Computed values

CuS$_{2}$ [Pnnm], (100) surface, 9.4 Å thick layer; SevenNet-0 (machine-learned potential); surface energy γ 0.33 J/m²
L10 CoPt [P4/mmm], (110) surface, 9.4 Å thick layer; GGA-PBE (remark: doubtful: it includes the strain energy of another functional's geometry); surface energy γ 2.14 J/m²
rocksalt PbSe, (001) surface, 12.2 Å thick layer; DFT-LDA (remark: doubtful: it includes the strain energy of another functional's geometry); surface energy γ 0.30 J/m²
C$_{4}$Si [R$\bar{3}$m], (10$\bar{1}$1) surface, 9.5 Å thick layer; GGA-PBEsol; surface energy γ 2.37 J/m²